Calculated properties

Formula & Symmetry & System & Functional & Magnetic moment per atom [Bohr magnetons per atom] \\
\hline
AgCuAsO4 & I-4 & +1.5% shear strain between [100] and [001] & r2SCAN-L & 0.14 \\